Calculated properties

trigonal CaMg6B2 (P3m1) was studied in DFT (PBEsol), where its E_form equals -0.04 eV atom⁻¹.
hexagonal Zr6PtBi2 (P-62m) was studied in DFT (r2SCAN), where its E_form equals -0.61 eV atom⁻¹.
rhombohedral Li3Sn (R-3m) was studied in DFT (r2SCAN), where its E_form equals -0.43 eV atom⁻¹.
Within DFT (r2SCAN), tetragonal TaCdPbSb (P4/nmm) is found to have an E_form of 0.00 eV atom⁻¹.
Within DFT (r2SCAN), tetragonal BaPtAlSi2 (I4mm) is found to have an E_form of -0.64 eV atom⁻¹.
Within r2SCAN+D4, tetragonal WOI4 (I4/m) is found to have an E_form of -0.65 eV atom⁻¹.
Within r2SCAN+rVV10, tetragonal Mg4SbS2Br (I-42m) is found to have an E_form of -1.16 eV atom⁻¹.
Within DFT (r2SCAN), hexagonal ordered Mg0.75Cd0.25 (P6_3/mmc) is found to have an E_form of -0.08 eV atom⁻¹. As measured, it has a formation enthalpy of -0.0586 eV/atom (298 K).
NiCu4Al2 (R-3m) was studied in DFT (PBEsol), where its E_form equals -0.26 eV atom⁻¹.
rhombohedral TlLuSe2 (R-3m) was studied in r2SCAN+rVV10, where its E_form equals -1.54 eV atom⁻¹.
beta-copper iodide (P-3m1) was studied in r2SCAN+rVV10, where its E_form equals -0.18 eV atom⁻¹. In experiments on CuI (marshite, F-43m), the formation enthalpy is -67.8 kJ/mol (298 K).
Within DFT (r2SCAN), tetragonal Ba2GaAs2I (P-4m2) is found to have an E_form of -1.22 eV atom⁻¹.
Within r2SCAN+rVV10, YbBr2 (Pbcn) is found to have an E_form of -2.17 eV atom⁻¹.
Within DFT (PBEsol), SrSmO(BO3) (R32) is found to have an E_form of -3.08 eV atom⁻¹.
Within DFT (r2SCAN), SrAlSnH (P3m1) is found to have an E_form of -0.55 eV atom⁻¹.
MgSnN2 (R-3m) was studied in hybrid DFT (HSE06), where its E_form equals -0.28 eV atom⁻¹.
Within DFT (r2SCAN), monoclinic Rb2Sr2W3O12 (C2) is found to have an E_form of -2.65 eV atom⁻¹.
cubic ZnBe3Te4 (P-43m) was studied in hybrid DFT (HSE06), where its E_form equals -0.51 eV atom⁻¹.
orthorhombic Na2CuP (Cmcm) was studied in DFT (r2SCAN), where its E_form equals -0.47 eV atom⁻¹.
hexagonal La2Os2I (P-6m2) was studied in r2SCAN+rVV10, where its E_form equals -0.66 eV atom⁻¹.
Within r2SCAN+rVV10, monoclinic Pb2GeS4 (P2_1/c) is found to have an E_form of -0.59 eV atom⁻¹.
Within r2SCAN+rVV10, trigonal SrMg2P2 (P-3m1) is found to have an E_form of -1.16 eV atom⁻¹.
Within r2SCAN+U, monoclinic Li2VO3 (C2/m) is found to have an E_form of -2.47 eV atom⁻¹.
Within DFT (r2SCAN), Ho2Cu2GaSi (P3m1) is found to have an E_form of -0.64 eV atom⁻¹.
Within r2SCAN+D4, monoclinic Sb2O2(SO4) (C2) is found to have an E_form of -1.45 eV atom⁻¹.
tetragonal Sc2ON (I4_1/amd) was studied in DFT (PBEsol), where its E_form equals -2.67 eV atom⁻¹.
cubic Ta3Al (Pm-3n) was studied in DFT (r2SCAN), where its E_form equals -0.15 eV atom⁻¹. In experiments on Ta3Al (phase not stated), the formation enthalpy is -37.2 kJ/mol (298 K, Knudsen effusion mass spectrometry).
trigonal MnGe3Te4 (P3m1) was studied in r2SCAN+rVV10, where its E_form equals -0.14 eV atom⁻¹.
Within r2SCAN+rVV10, Na2ZnGeSe4 (Pc) is found to have an E_form of -0.85 eV atom⁻¹.
Within DFT (r2SCAN), cubic HfCu (Pm-3m) is found to have an E_form of -0.11 eV atom⁻¹.
orthorhombic BaPtO2 (Cmcm) was studied in DFT (r2SCAN), where its E_form equals -1.79 eV atom⁻¹.
orthorhombic InAlSe3 (Cmc2_1) was studied in HSE06+D3, where its E_form equals -0.80 eV atom⁻¹.